Simulation summary

reaction in which H2PO4⁻ helps water split the Si–N bond of the silicon nitride model fragment SiF3-NHSiH3 in an aqueous medium, associative pathway, 3 additional explicit waters, etchant concentration 1 mol/L
functional: ωB97M-V/C-PCM//B3LYP-D4
remark: this method missed its lab check
relative Gibbs energy of adduct IM7 at 25 °C (separated reactants = 0): -33.3 kJ/mol
Gibbs energy of the eighth transition state relative to the separated reactants (Si-N breaks, 25 °C): -12.2 kJ/mol
ΔG_PC relative to isolated reactants (T = 25 °C): -45.0 kJ/mol